Computed values

| formula | space group | method | E_form [eV atom⁻¹] |
|---|---|---|---|
| monoclinic AgO3Ra2 | C2/m, monoclinic | DFT-r2SCAN | -1.90 |
| orthorhombic As2Ba2Bi | Immm, orthorhombic | PBE+D3 | -0.92 |
| Na4AuCd | I422 | DFT-PBEsol | -0.14 |
| orthorhombic As3Ca2Pd3Pt | Imm2, orthorhombic | DFT-r2SCAN | -0.88 |